First-principles data

Compound & System & Functional & Remark & Result \\
\hline
F-43m CdTe containing 4.5×10²⁰ cm⁻³ of Sb_Te defects (3.12% of Te sites) & charge-neutral periodic doping, cell fixed to the undoped r2SCAN+rVV10 lattice, dopant site symmetry -43m & r²SCAN & not checked against measurements & mean nearest-neighbor distance of Sb 2.746 Å; displacement of Sb from the lattice site 0.00 Å; mean nearest-neighbor distance of the replaced atom in the undoped host 2.822 Å \\
F-43m InP containing 3.1×10²⁰ cm⁻³ of Sb_P defects (1.56% of P sites) & charge-neutral periodic doping, cell fixed to the undoped r2SCAN+rVV10 lattice, dopant site symmetry -43m & r²SCAN & not checked against measurements & mean nearest-neighbor distance of Sb 2.737 Å; displacement of Sb from the lattice site 0.00 Å; mean nearest-neighbor distance of the replaced atom in the undoped host 2.549 Å \\
α-Ga2O3 (R-3c) with Sb on 6.25% of the Ga sites (2.6×10²¹ cm⁻³) & periodic array of neutral dopants, at the undoped r2SCAN lattice, site symmetry 3 & r²SCAN & not checked against measurements & mean nearest-neighbor distance of Sb 2.198 Å; shortest nearest-neighbor distance of Sb 2.143 Å; longest nearest-neighbor distance of Sb 2.254 Å; displacement of Sb from the lattice site 0.21 Å; mean nearest-neighbor distance of the replaced atom in the undoped host 1.999 Å \\